## zero-bias MIM junction of FE ZrO₂(001) (Pca2_1) with Mo(110) on both sides, 8 cation planes thick, bcc Mo strained to fit the film, abrupt single-domain model, polarization counted from cubic fluorite, with 1/2 O added and 1/2 H added for each outermost cation at its top interface, polarized toward the top interface
RPBE on r²SCAN+rVV10 geometries results
remark: not checked against measurements
out-of-plane electric field in the film (negative if it opposes the polarization): -0.3 MV/cm

## vacant O site near the boundary between non-crystalline La₂O₃ and non-crystalline SiO₂, 5.9 Å into the amorphous SiO2 from interface 1, total charge 0, reaction: Si-Si + H2O → Si-OH + H-Si
RPBE results
remark: one path at one site in one model; not checked against measurements
energy of the initial state relative to the neutral site alone and H2O in the gas: -0.07 eV
energy of the transition state relative to the neutral site alone and H2O in the gas: 1.16 eV
energy of the final state relative to the neutral site alone and H2O in the gas: -1.00 eV